Simulation summary

Within HSE06, the (100) surface of FeCoNi3 (I4mm) (3.7 Å film) (remark: doubtful: it includes the strain energy of another functional's geometry) is found to have a surface formation energy of 1.85 J m⁻².
The (10-10) surface of HfZr2 (P6/mmm) (17.1 Å film) was studied in r2SCAN, where its surface formation energy equals 2.13 J m⁻².
Within PET-OMat-S (machine-learned potential), the (001) surface of MoPt2 (Immm) (12.4 Å film) is found to have a surface formation energy of 2.11 J m⁻².
The (001) surface plane of KAuS3 (C2/c) (6.9 Å film) was studied in PBEsol, where its surface formation energy equals 0.10 J m⁻².
The (010) surface plane of Zn2SeTe (Cm) (6.2 Å film) was studied in HISS (remark: doubtful: it includes the strain energy of another functional's geometry), where its surface formation energy equals 0.37 J m⁻².
Within r2SCAN, the (11-20) surface plane of La2Rh (R-3m) (4.2 Å film) is found to have a surface formation energy of 0.96 J m⁻².
The (101) surface plane of In2AlTe4 (I-42m) (11.3 Å film) was studied in PBEsol, where its surface formation energy equals 0.30 J m⁻².
Within MACE-MPA-0 (machine-learned potential), the (111) surface plane of Sc6Sn2N (Fm-3m) (10.3 Å film) is found to have a surface formation energy of 1.06 J m⁻².
The (010) surface plane of Ta4W3 (Cm) (6.4 Å film) was studied in r2SCAN, where its surface formation energy equals 3.60 J m⁻².
The (010) surface plane of Cr2O3 (chromic oxide) (Immm) (3.9 Å film) was studied in rigid-ion Morse (force field) (remark: not the ground state), where its surface formation energy equals 2.67 J m⁻².
Within PBEsol, the (10-11) surface plane of LaC8 (P6/mmm) (9.5 Å film) is found to have a surface formation energy of 1.75 J m⁻².
Within PET-OMAD-S (machine-learned potential), the (111) surface plane of Rb2NbCl6 (Fm-3m) (23.0 Å film) is found to have a surface formation energy of 0.07 J m⁻².
Within HSE06, the (100) surface plane of BaMnN3 (Cmcm) (4.2 Å film) (remark: doubtful: it includes the strain energy of another functional's geometry) is found to have a surface formation energy of 0.70 J m⁻².
The (11-20) surface of SrRhF6 (R-3m) (10.8 Å film) was studied in PBEsol, where its surface formation energy equals 0.16 J m⁻².
Within r2SCAN+rVV10, the (11-20) surface plane of CdHg2ZnS4 (P3m1) (4.0 Å film) (remark: doubtful: it includes the strain energy of another functional's geometry) is found to have a surface formation energy of 0.35 J m⁻².
The (110) surface of ScHfIr2 (P4/mmm) (4.4 Å film) was studied in TM (remark: doubtful: it includes the strain energy of another functional's geometry), where its surface formation energy equals 2.14 J m⁻².
The (010) surface plane of Ca3Zn2Ge4 (C2/m) (8.4 Å film) was studied in WC (remark: doubtful: it includes the strain energy of another functional's geometry), where its surface formation energy equals 0.99 J m⁻².
Within HSE06, the (100) surface plane of Nb5Mo4 (I4/mmm) (14.4 Å film) (remark: doubtful: it includes the strain energy of another functional's geometry) is found to have a surface formation energy of 3.55 J m⁻².
The (100) surface plane of LaNiGe3 (I4mm) (8.7 Å film) was studied in PBEsol, where its surface formation energy equals 0.98 J m⁻².
The (100) surface plane of SrCa2Ga2 (I4/mmm) (9.7 Å film) was studied in PBEsol, where its surface formation energy equals 0.57 J m⁻².
Within r2SCAN, the (110) surface plane of NbCo2Al3 (P4/mmm) (6.0 Å film) is found to have a surface formation energy of 2.32 J m⁻².
The (110) surface plane of MgHfCuZn (F-43m) (9.0 Å film) was studied in HSE06 (remark: doubtful: it includes the strain energy of another functional's geometry), where its surface formation energy equals 1.55 J m⁻².
The (010) surface of CsVSSe2 (P-1) (13.1 Å film) was studied in r2SCAN+rVV10 (remark: doubtful: it includes the strain energy of another functional's geometry), where its surface formation energy equals 0.40 J m⁻².
Within LDA, the (100) surface plane of CdHgZn3Se5 (Imm2) (6.2 Å film) (remark: doubtful: it includes the strain energy of another functional's geometry) is found to have a surface formation energy of 0.48 J m⁻².